Simulation summary

Compound  Space group  Theory  Shear modulus (Hill average) [GPa]  Young's modulus (Hill average) [GPa]  Elastic constant C11 [GPa]  Elastic constant C12 [GPa]  Elastic constant C13 [GPa]
ordered Cs<sub>0.5</sub>Na<sub>0.5</sub>F  #166  DFT (PBEsol)  13.94  36.17  44.95  24.18  19.13